Within transition-state theory on rev-vdW-DF2//r2SCAN+rVV10, the reaction Ru(EtCp)2 → C14H17Ru* + H* (by C-H scission, on the surface's metal atoms; Ru(EtCp)2 = bis(ethylcyclopentadienyl)ruthenium) at a full inhibitor layer of 3-hexyne (bound by hexyne → C6H9* + ½ H2; 2.8 per nm²), less one molecule per cell, on clean (100)-oriented TiN surface (1.78 nm² cell, gas at 10 Pa) (remark: not checked against measurements; its electronic state is in doubt; with estimated vibrations) is found to have an Arrhenius E_a of the reaction from the adsorbed state at 250 °C of 1.73 eV, a log10[k(250 °C)/s⁻¹] for the adsorbed precursor state reacting of -3.2, a base-10 logarithm of the reverse rate coefficient in s⁻¹ at 250 °C of 7.4 and a log10 of the reaction probability per surface collision at 250 °C of -13.9. The reaction N-H* + HfCp(OMe)3 → N-Hf(C5H5)(OMe)2* + MeOH (HfCp(OMe)3 = (cyclopentadienyl)trimethoxohafnium) at a full inhibitor layer of acetic acid (bound by AcOH + NH2* → C2H3O2* + NH3; 4.3 per nm²) on non-crystalline Si3N4 with 4.3 surface NH2 and 4.3 surface NH per square nanometer (1.16 nm² cell, gas at 10 Pa) was studied in transition-state theory on HSE06-D3(BJ)//r2SCAN+rVV10 (remark: not checked against measurements; its edge-sharing tetrahedra may be unusually reactive; one patch of a glass that a learned potential made; the slab has a lower form; with estimated vibrations), where its log10 of net reaction events per site per second at 150 °C, disregarding competing reactions equals -16.5, its log10 of net reaction events per site per second at 250 °C, disregarding competing reactions equals -14.7 and its log10 of net reaction events per site per second at 350 °C, disregarding competing reactions equals -13.5.